First-principles data

Compound & Symmetry & Functional & Result \\
\hline
tetragonal GaIrY$_{2}$ & P4/mmm, No. 123 & r²SCAN & reflectivity at 450 nm 47 %; reflectivity at 550 nm 47 %; reflectivity at 633 nm 47 %; reflectivity at 650 nm 48 % \\
orthorhombic CuNi$_{3}$ & Pmmm, No. 47 & r²SCAN & elastic constant C$_{44}$ 128 GPa; elastic constant C$_{55}$ 52.8 GPa; elastic constant C$_{66}$ 129 GPa \\
tetragonal Ir$_{2}$Y$_{5}$Sb & I4/mcm, No. 140 & r²SCAN & elastic constant C$_{11}$ 107 GPa; elastic constant C$_{12}$ 62.5 GPa; elastic constant C$_{13}$ 55.8 GPa; elastic constant C$_{33}$ 75.1 GPa; elastic constant C$_{44}$ 31.4 GPa; elastic constant C$_{66}$ 26.0 GPa \\
Sc4FePd & C2/c & r²SCAN & cell volume per atom 20.4 Å3/atom \\
cubic AgCu$_{4}$Nd & F-43m, No. 216 & r²SCAN & optical absorption per unit volume of a small spherical particle in water between 400 and 700 nm 19 μm²/μm³; optical absorption per unit volume of a small spherical particle in water between 700 and 1350 nm 7.3 μm²/μm³ \\
monoclinic Pu$_{3}$Rb$_{4}$O$_{10}$ & P2$_{1}$/c, No. 14 & r²SCAN+U & net magnetization 0.47 μ_B/atom \\
Y2Ni2Ag & P4/mbm & r²SCAN & mean Bader effective charge Q$_{B}$ of Y 1.60 e; mean Bader effective charge Q$_{B}$ of Ni -1.15 e; mean Bader effective charge Q$_{B}$ of Ag -0.91 e \\
La4CoNi & P21/m & r²SCAN & ε′(633 nm) -4.4; Im(ε) at 633 nm 22 \\